Computed values

With DFT-LDA, we obtain for In2SbN (#115) (remark: doubtful: the cell and its end members may not have kept one structure) an energy of mixing from InSb and InN in the F-43m structure of 316.6 meV/atom.
With PET-OMat-S (machine-learned potential), we obtain for PbZn3Se2Te2 (#160) an energy of formation of -0.46 eV per atom.
With PET-OMat-S (machine-learned potential), we obtain for Hf2V3Pt (#166) an energy of formation of -0.45 eV per atom.
With HSE12s, we obtain for Ru2CuAl3 (#65) a calculated band gap of 0.00 eV.
Calculations on stannite-type Cu2ZnGeSe4 with DFT (PBEsol) yield a bulk modulus of 70 GPa.
With optPBE-vdW, we obtain for B5PAs2Sb2 (#44) a volume of 15.4 Å³ per atom.
With BEEF-vdW, we obtain for anatase HfO2 (under uniaxial strain of -1% in the [001] direction) a calculated band gap of 4.44 eV. Measurements on unstrained HfO2 (monoclinic, P21/c) find a band gap of 5.7 eV.
Calculations on ZrFe3Co2 (Imm2) with DFT (PBEsol) yield a bulk modulus of 183 GPa.
With PBEsol on HSE06 bands with spin–orbit coupling, we obtain for KGeAs (#156) an electron mobility at 300 K (mean over directions) of 1673 cm²/(V s), an electron mobility at 300 K (in the basal plane) of 1927 cm²/(V s), an electron mobility at 300 K (along c) of 1164 cm²/(V s), a hole mobility at 300 K (mean over directions) of 134.2 cm²/(V s), a hole mobility at 300 K (in the basal plane) of 58.01 cm²/(V s) and a hole mobility at 300 K (along c) of 286.6 cm²/(V s).
With optB88-vdW, we obtain for Ba2SrSc (#99) a density of states within about 0.2 eV of the Fermi level of 1.357 states/eV per atom, a mean Fermi velocity of 1.985 10⁵ m/s, a shear modulus (Hill average) of 8.90 GPa, a Young's modulus (Hill average) of 21.90 GPa, an elastic constant C11 of 25.69 GPa and an elastic constant C12 of 6.08 GPa.
Calculations on Li4Ag3AuS4 (#12) with rev-vdW-DF2 (remark: doubtful) yield a mean electron mass of 0.50 electron masses.
With HSE06 hybrid DFT, we obtain for Cs3BS3 (#176) a calculated band gap of 2.59 eV.